Calculated properties

PET-OMAD-S (machine-learned potential) run on ordered W0.2Mo0.8 (C2/m) finished: frequency of the lowest Γ-point optical mode (negative values denote imaginary frequencies) = 137.1 cm^-1
PET-MAD-S 1.6+D3(BJ) (machine-learned potential) run on MgCu2GeSeTe3 (Cm) finished: frequency of the lowest Γ-point optical mode (negative values denote imaginary frequencies) = 51.77 cm^-1